DFT results

A Ta atom (in C8H20N2OTa; bonded to 2 N and O, and to 2 O of the surface) of the adsorbed product of the step O-Ta(NtBu)(NEt2)2* + H2O → O-Ta(NtBu)(NEt2)(OH)* + HNEt2 (earlier: Ta(NtBu)(NEt2)3 binds at O-H and loses NEt2 as HNEt2) on hydroxylated monoclinic HfO2(-111), with 2.3 terminal OH and 2.3 bridging OH per nm² (coverage 0.76 per nm²) was studied in r2SCAN ΔSCF on r2SCAN+rVV10 geometries (remark: not checked against measurements; the product may have lower forms; less sure for a transition metal in a compound), where its core-level Ta 4f7/2 binding-energy shift (relative to Ta bonded to 4 N in gaseous Ta(NtBu)(NEt2)3) equals 1.43 eV, its initial-state part of the Ta 4f7/2 shift (relative to Ta bonded to 4 N in gaseous Ta(NtBu)(NEt2)3) equals 2.25 eV and its final-state (screening) part of the Ta 4f7/2 shift (relative to Ta bonded to 4 N in gaseous Ta(NtBu)(NEt2)3) equals -0.82 eV.